rev-vdW-DF2 predicts that an adsorbed Co cluster of 5 atoms on alpha-cristobalite SiO$_{2}$ (101) having 4.9 Si-H sites per nm² (lowest form found, unreacted with the surface) (remark: the same calculation in r2SCAN+rVV10 missed its lab check; may include a change of the surface itself; rests on an intact structure that is metastable against reacting with the surface; the heaped form may be barely stable, or a saddle) has an average adatom–adatom binding energy per atom of the cluster, isolated-adatom reference (positive = attractive) of 2.46 eV, a ΔE per atom relative to bulk metal of 2.51 eV, a per-atom atomization energy of the supported cluster, to free atoms and the bare surface of 2.66 eV and an E$_{frag}$ (3 + 2 atoms, fragments adsorbed) of 2.79 eV.
PBEsol gives a 4-atom Mg cluster supported on H-covered Ru(0001) (one full layer of H, all in fcc hollows) (lowest form found, unreacted with the surface) (remark: the same calculation in r2SCAN+rVV10 missed its lab check) an average adatom–adatom binding energy per atom of the cluster, isolated-adatom reference (positive = attractive) of 0.16 eV, an E$_{detach}$ (one atom to an isolated adatom) of 0.00 eV, a ΔE per atom relative to bulk metal of 0.02 eV, a per-atom atomization energy of the supported cluster, to free atoms and the bare surface of 1.70 eV and an E$_{frag}$ (2 + 2 atoms, fragments adsorbed) of 0.38 eV.
PBEsol gives Al_3 on clean rutile TiO$_{2}$(110) (lowest form found, unreacted with the surface) (remark: the same calculation in r2SCAN+rVV10 missed its lab check; an atom lies within the surface; the lowest form lies wholly beneath the top layer; the intact adatom is only metastable; the program warned about an electronic state; depends on the slab's thickness) an average adatom–adatom binding energy per atom of the cluster, isolated-adatom reference (positive = attractive) of -0.44 eV and an E$_{detach}$ (one atom to an isolated adatom) of -1.00 eV.
r²SCAN+rVV10 predicts that a 6-atom Nb cluster on hydroxylated α-Al$_{2}$O$_{3}$(0001), with 15.3 bridging OH per nm² (lowest form found, unreacted with the surface) (remark: this method missed its lab check; may include a change of the surface itself; rests on an intact structure that is metastable against reacting with the surface) has an average adatom–adatom binding energy per atom of the cluster, isolated-adatom reference (positive = attractive) of 2.74 eV, an E$_{detach}$ (one atom to an isolated adatom) of 3.63 eV, a ΔE per atom relative to bulk metal of 2.56 eV, a per-atom atomization energy of the supported cluster, to free atoms and the bare surface of 4.20 eV, an E$_{frag}$ (4 + 2 atoms, fragments adsorbed) of 4.92 eV and an E$_{frag}$ (3 + 3 atoms, fragments adsorbed) of 5.91 eV.
r²SCAN+rVV10 predicts that the RuO$_{2}$(110)-supported Zn_5 cluster (bare support) (lowest form found, unreacted with the surface) (remark: this method missed its lab check; the slab's magnetism may be an artefact) has an average adatom–adatom binding energy per atom of the cluster, isolated-adatom reference (positive = attractive) of 0.59 eV, an E$_{detach}$ (one atom to an isolated adatom) of 0.47 eV, a ΔE per atom relative to bulk metal of -0.18 eV, a per-atom atomization energy of the supported cluster, to free atoms and the bare surface of 1.86 eV and an E$_{frag}$ (3 + 2 atoms, fragments adsorbed) of 0.14 eV.
PBEsol predicts that a supported Au_5 cluster on a single layer of MoTe$_{2}$ (lowest form found, unreacted with the surface) (remark: the same calculation in r2SCAN+rVV10 missed its lab check; the flat form isn't level) has an average adatom–adatom binding energy per atom of the cluster, isolated-adatom reference (positive = attractive) of 0.97 eV, an E$_{detach}$ (one atom to an isolated adatom) of 1.15 eV, a ΔE per atom relative to bulk metal of 1.27 eV, a per-atom atomization energy of the supported cluster, to free atoms and the bare surface of 2.46 eV and an E$_{frag}$ (3 + 2 atoms, fragments adsorbed) of 1.50 eV.
PBEsol gives the Mn_3 cluster on H-terminated 4H-SiC(0001) (one H per top-layer Si atom) (lowest form found, including any reaction with the surface) (remark: the same calculation in r2SCAN+rVV10 missed its lab check; it reacts with the surface, and a lower structure may well be missing) an average adatom–adatom binding energy per atom of the cluster, isolated-adatom reference (positive = attractive) of 0.95 eV and a per-atom atomization energy of the supported cluster, to free atoms and the bare surface of 2.52 eV.
PBEsol gives Rh(111)-supported Zn4 cluster (lowest form found, unreacted with the surface) (remark: the same calculation in r2SCAN+rVV10 missed its lab check; a larger cell may hold a lower, longer shape) an average adatom–adatom binding energy per atom of the cluster, isolated-adatom reference (positive = attractive) of 0.11 eV, an E$_{detach}$ (one atom to an isolated adatom) of 0.13 eV, a ΔE per atom relative to bulk metal of -0.53 eV, a per-atom atomization energy of the supported cluster, to free atoms and the bare surface of 2.11 eV and an E$_{frag}$ (2 + 2 atoms, fragments adsorbed) of 0.29 eV.
RPBE predicts that the IrO$_{2}$(110)-supported Mo_5 cluster (bare support) (lowest form found, unreacted with the surface) (remark: the same calculation in r2SCAN+rVV10 missed its lab check; may include a change of the surface itself; rests on an intact structure that is metastable against reacting with the surface; the thin slab distorts) has an average adatom–adatom binding energy per atom of the cluster, isolated-adatom reference (positive = attractive) of 0.51 eV and an E$_{detach}$ (one atom to an isolated adatom) of 0.49 eV.
rev-vdW-DF2 predicts that a supported 6-atom Co cluster on hydroxylated m-HfO$_{2}$(-111) bearing 2.3 terminal and 2.3 bridging OH groups per square nanometre (lowest form found, unreacted with the surface) (remark: the same calculation in r2SCAN+rVV10 missed its lab check; rests on an intact structure that is metastable against reacting with the surface) has an average adatom–adatom binding energy per atom of the cluster, isolated-adatom reference (positive = attractive) of 0.90 eV, an E$_{detach}$ (one atom to an isolated adatom) of 1.18 eV, a ΔE per atom relative to bulk metal of 1.86 eV, a per-atom atomization energy of the supported cluster, to free atoms and the bare surface of 3.31 eV, an E$_{frag}$ (4 + 2 atoms, fragments adsorbed) of 1.81 eV and an E$_{frag}$ (3 + 3 atoms, fragments adsorbed) of 1.61 eV.
r²SCAN+rVV10 gives Cu(100)-supported Re3 cluster (lowest form found, unreacted with the surface) (remark: this method missed its lab check) an average adatom–adatom binding energy per atom of the cluster, isolated-adatom reference (positive = attractive) of 1.53 eV, an E$_{detach}$ (one atom to an isolated adatom) of 2.10 eV, a ΔE per atom relative to bulk metal of 2.86 eV and a per-atom atomization energy of the supported cluster, to free atoms and the bare surface of 5.10 eV.
rev-vdW-DF2 gives a 5-atom Al cluster on the β-Si$_{3}$N$_{4}$(10-10) surface terminated by 4.5 NH$_{2}$ and 4.5 NH per nm² (lowest form found, unreacted with the surface) (remark: the same calculation in r2SCAN+rVV10 missed its lab check; may include a change of the surface itself) an average adatom–adatom binding energy per atom of the cluster, isolated-adatom reference (positive = attractive) of 1.01 eV and an E$_{detach}$ (one atom to an isolated adatom) of 0.93 eV.
r²SCAN+rVV10 predicts that a 4-atom Mn cluster on monolayer 1T-HfS2 (lowest form found, unreacted with the surface) (remark: this method missed its lab check; its magnetic state differs between methods) has an average adatom–adatom binding energy per atom of the cluster, isolated-adatom reference (positive = attractive) of -0.20 eV, an E$_{detach}$ (one atom to an isolated adatom) of -0.02 eV, a per-atom atomization energy of the supported cluster, to free atoms and the bare surface of 2.19 eV and an E$_{frag}$ (2 + 2 atoms, fragments adsorbed) of 0.38 eV.
RPBE gives a 3-atom Nb cluster on bare C54 TiSi$_{2}$, (001) face (lowest form found, including any reaction with the surface) (remark: the same calculation in r2SCAN+rVV10 missed its lab check; may include a change of the surface itself; it reacts with the surface, and a lower structure may well be missing; the thin slab distorts; the surface is metastable, as it has a lower form) an average adatom–adatom binding energy per atom of the cluster, isolated-adatom reference (positive = attractive) of -1.32 eV, a ΔE per atom relative to bulk metal of -0.15 eV and a per-atom atomization energy of the supported cluster, to free atoms and the bare surface of 6.53 eV.
RPBE gives a 2-atom Sn cluster on bare ZrN(100) (lowest form found, unreacted with the surface) (remark: the same calculation in r2SCAN+rVV10 missed its lab check) an average adatom–adatom binding energy per atom of the cluster, isolated-adatom reference (positive = attractive) of -0.05 eV, an E$_{detach}$ (one atom to an isolated adatom) of -0.10 eV and a per-atom atomization energy of the supported cluster, to free atoms and the bare surface of 2.79 eV.
r²SCAN+rVV10 gives a 4-atom Au cluster on bare RuAl(110) (lowest form found, unreacted with the surface) (remark: this method missed its lab check; a larger cell may hold a lower, longer shape; the program warned about an electronic state; the slab's magnetism may be an artefact) an average adatom–adatom binding energy per atom of the cluster, isolated-adatom reference (positive = attractive) of 0.18 eV, an E$_{detach}$ (one atom to an isolated adatom) of 0.36 eV, a ΔE per atom relative to bulk metal of -0.04 eV, a per-atom atomization energy of the supported cluster, to free atoms and the bare surface of 3.85 eV and an E$_{frag}$ (2 + 2 atoms, fragments adsorbed) of 0.52 eV.
RPBE predicts that a supported aluminum cluster of 6 atoms on uncovered CoSi$_{2}$(111) (Si-Co-Si trilayer-terminated) (lowest form found, unreacted with the surface) (remark: the same calculation in r2SCAN+rVV10 missed its lab check; a larger cell may hold a lower, longer shape) has an average adatom–adatom binding energy per atom of the cluster, isolated-adatom reference (positive = attractive) of -0.43 eV, an E$_{detach}$ (one atom to an isolated adatom) of -0.28 eV, a ΔE per atom relative to bulk metal of -0.23 eV, a per-atom atomization energy of the supported cluster, to free atoms and the bare surface of 3.38 eV, an E$_{frag}$ (4 + 2 atoms, fragments adsorbed) of -0.24 eV and an E$_{frag}$ (3 + 3 atoms, fragments adsorbed) of -0.04 eV.
r²SCAN+rVV10 predicts that Mg_6 on unpassivated Si(100) p(2×2) (buckled-dimer reconstruction) (lowest form found, unreacted with the surface) (remark: this method missed its lab check; may include a change of the surface itself) has an average adatom–adatom binding energy per atom of the cluster, isolated-adatom reference (positive = attractive) of -0.06 eV.
r²SCAN+rVV10 gives Ni_5/F-TiN(111) (full F layer on the next N sites) (lowest form found, unreacted with the surface) (remark: this method missed its lab check; a larger cell may hold a lower, longer shape; rests on an intact structure that is metastable against reacting with the surface; an idealized termination) an average adatom–adatom binding energy per atom of the cluster, isolated-adatom reference (positive = attractive) of 1.17 eV, an E$_{detach}$ (one atom to an isolated adatom) of 1.67 eV, a ΔE per atom relative to bulk metal of 2.45 eV, a per-atom atomization energy of the supported cluster, to free atoms and the bare surface of 2.40 eV and an E$_{frag}$ (3 + 2 atoms, fragments adsorbed) of 3.50 eV.
RPBE predicts that a 3-atom Cu cluster on bare cubic TaN(100), distorted (lowest form found, unreacted with the surface) (remark: the same calculation in r2SCAN+rVV10 missed its lab check; a soft, vacancy-free slab, unlike the real crystal) has an average adatom–adatom binding energy per atom of the cluster, isolated-adatom reference (positive = attractive) of 0.33 eV.
PBEsol gives the Sn_3 cluster on W(110) with a 1/2 ML (2×1) O overlayer in threefold hollows (lowest form found, unreacted with the surface) (remark: the same calculation in r2SCAN+rVV10 missed its lab check) an average adatom–adatom binding energy per atom of the cluster, isolated-adatom reference (positive = attractive) of 0.01 eV and an E$_{detach}$ (one atom to an isolated adatom) of -0.05 eV.
rev-vdW-DF2 gives Sn_3/h-BN monolayer (lowest form found, unreacted with the surface) (remark: the same calculation in r2SCAN+rVV10 missed its lab check) an average adatom–adatom binding energy per atom of the cluster, isolated-adatom reference (positive = attractive) of 1.52 eV and an E$_{detach}$ (one atom to an isolated adatom) of 2.58 eV.
RPBE gives Zn_4 cluster on uncovered β-Mo$_{2}$N(001) (lowest form found, unreacted with the surface) (remark: the same calculation in r2SCAN+rVV10 missed its lab check; a much lower form may have been missed; a cluster fell apart in this method; the heaped form may be barely stable, or a saddle) an average adatom–adatom binding energy per atom of the cluster, isolated-adatom reference (positive = attractive) of 0.09 eV, an E$_{detach}$ (one atom to an isolated adatom) of 0.35 eV, a ΔE per atom relative to bulk metal of -0.17 eV, a per-atom atomization energy of the supported cluster, to free atoms and the bare surface of 0.92 eV and an E$_{frag}$ (2 + 2 atoms, fragments adsorbed) of 1.10 eV.
r²SCAN+rVV10 predicts that a 2-atom Co cluster on bare Ge(100), with buckled dimers (p(2×2)) (lowest form found, including any reaction with the surface) (remark: this method missed its lab check; may include a change of the surface itself; an atom lies within the surface; it reacts with the surface, and a lower structure may well be missing) has an average adatom–adatom binding energy per atom of the cluster, isolated-adatom reference (positive = attractive) of -0.32 eV.